* Sn5Ge4Si (Cm), +3% uniaxial strain along [010]: PET-OMat-S (machine-learned potential) strain-induced change in total energy 5.555 meV/atom, uniaxial stress (tension positive) 2.024 GPa